DFT results

## one sodium atom on an unsupported 1H-phase WS2 monolayer with one sulfur vacancy on the upper side, adsorbed state reached from the upper face, periodic substrate layer of 80 atoms
HSE06+rVV10 on r²SCAN+rVV10 geometries results
E_HOMO vs. vacuum level on the side with the atom: -4.77 eV
lowest unoccupied level relative to vacuum on the atom side: -3.73 eV

## low-quartz SiO2 (0001) surface capped with F at 9.7 atoms per nm², etch step (*O)2SiF2 + CF2(g) → (*O)SiF2-CF2-*O (CF2 inserting into the Si-O back bond), computational cell spanning 1.44 nm² in the surface plane
HSE06-D3(BJ)//r²SCAN+rVV10 with a ωB97M-V cluster correction results
remark: not checked against measurements
ΔE_ads prior to reaction (< 0 when bound): -0.20 eV
reaction energy from separated reactants to product: -0.34 eV